Computed values

Formula; Symmetry; Case; Theory; Remark; Result
GaInAsSb; R3m; (0001) in-plane biaxial strain of -1%; PBE+D3(BJ); -; density of states within about 0.2 eV of the Fermi level 0.098 states/eV per atom
Hg2BaAs2; I4/mmm; uniaxially strained by +2.4% along [110]; PBEsol; -; "density of states within about 0.2 eV of the Fermi level 0.392 states/eV per atom; energy relative to the unstrained cell 1.413 meV/atom; uniaxial stress, positive in tension 0.816 GPa"
1T-palladium disulfide; P-3m1; -; rev-vdW-DF2; -; "density of states within about 0.2 eV of the Fermi level 0.328 states/eV per atom; mean Fermi velocity 4.390 10⁵ m/s; Drude plasma energy (mean over directions) 3.416 eV; Drude plasma energy (in the basal plane) 3.543 eV; Drude plasma energy (along c) 3.145 eV; resistivity times mean free path, ρλ (mean over directions) 20.59 10⁻¹⁶ Ω m²"
B2 GaCo; -; uniaxial ε_[110] = -3.6%, ε_⊥ = 0; WC; -; "density of states within about 0.2 eV of the Fermi level 0.594 states/eV per atom; mean Fermi velocity 2.780 10⁵ m/s"
rutile vanadium dioxide; P42/mnm; -; TPSS; -; "density of states within about 0.2 eV of the Fermi level 0.479 states/eV per atom; spin polarisation near the Fermi level 100 %; largest spin moment on one atom 0.886 μB"
NiCoRu; P3m1; -; WC; -; "density of states within about 0.2 eV of the Fermi level 1.430 states/eV per atom; mean Fermi velocity 3.003 10⁵ m/s; spin polarisation near the Fermi level -19.65 %; largest spin moment on one atom 1.330 μB"
CdSnSTe; P4/mmm; on the lattice of PbSnSTe; revPBE; -; "density of states within about 0.2 eV of the Fermi level 0.193 states/eV per atom; mean Fermi velocity 6.649 10⁵ m/s"
LuSi2; P6/mmm; +1.5% biaxial strain in the (0001) plane, other dimensions held; PBE; -; "density of states within about 0.2 eV of the Fermi level 0.524 states/eV per atom; mean Fermi velocity 7.075 10⁵ m/s; energy relative to the unstrained cell 5.153 meV/atom; mean in-plane stress, positive in tension 3.211 GPa"
RuSnPb2O6; P4/mmm; -; r2SCAN; doubtful; "density of states within about 0.2 eV of the Fermi level 0.199 states/eV per atom; largest spin moment on one atom 1.438 μB"
TiCe; R-3m; -; PBE; -; "density of states within about 0.2 eV of the Fermi level 2.523 states/eV per atom; mean Fermi velocity 2.416 10⁵ m/s"
Hf7Sr; Pmm2; (001) in-plane biaxial strain of +0.75%; BLYP; -; "density of states within about 0.2 eV of the Fermi level 0.950 states/eV per atom; energy relative to the unstrained cell 1.204 meV/atom; mean in-plane stress, positive in tension 1.071 GPa"
Ga4Ag; P-6m2; -; r2SCAN; -; density of states within about 0.2 eV of the Fermi level 0.308 states/eV per atom